According to rev-vdW-DF2, adsorbed CH on the (111) surface of rhodium (slab area 1.01 × 10⁻¹⁴ cm² per cell) has a WF at 7.9 per nm² of 4.18 eV, a Δq<sub>Bader</sub> per adsorbate (mean, negative for electron gain) at 7.9 nm⁻² of -0.28 e, a WF at 9.9 per nm² of 3.92 eV, a Δq<sub>Bader</sub> per adsorbate (mean, negative for electron gain) at 9.9 nm⁻² of -0.26 e, a WF at 11.9 per nm² of 3.70 eV and a Δq<sub>Bader</sub> per adsorbate (mean, negative for electron gain) at 11.9 nm⁻² of -0.26 e.

At the ωB97M-V/C-PCM//B3LYP-D4 level, the aqueous cleavage of the Si-O bond of Si-OH at a corner of the cube Si8O12, whose other corners bear H (a cluster model of SiO2) by HF with H3O⁺ (3 extra explicit H2O, [preassociated etchant] = 1 M, associative mechanism) (remark: this method missed its lab check) shows a Gibbs free energy of the reactant complex relative to the separated reactants at 25 °C of 30.7 kJ mol⁻¹, a first transition-state Gibbs energy referenced to infinitely separated reactants (silicon–fluorine bond formation and 2 hydrogen transfers, 25 °C) of 83.8 kJ mol⁻¹, a Gibbs free energy at 25 °C of adduct intermediate Int1 referenced to the infinitely separated reactants of 62.5 kJ mol⁻¹, a second-intermediate free energy referenced to the free reactants (adduct, 25 °C) of 32.8 kJ mol⁻¹, a Gibbs free energy of TS3 (Si-O bond cleavage) relative to the separated reactants at 25 °C of 60.4 kJ mol⁻¹ and a ΔG of the product complex vs. separated reactants (25 °C) of 9.2 kJ mol⁻¹.

At the ωB97X-D3(BJ) level, gaseous ReOCl⁺ (quartet, cation of: chlorooxorhenium) shows a harmonic wave number ν̃ of vibration 1 of 3 in order of increasing energy of 165 1/cm, a harmonic wave number ν̃ of vibration 2 of 3 in order of increasing energy of 486 1/cm and a harmonic wave number ν̃ of vibration 3 of 3 in order of increasing energy of 1124 1/cm.

According to optB88-vdW//rev-vdW-DF2, *CH<sub>2</sub> → *CH + *H on t-MoSi<sub>2</sub>(112) (tetragonal phase, Si-terminated) (remark: not checked against measurements; the surface itself rearranges) has an energy of reaction with all species adsorbed separately of -0.34 eV.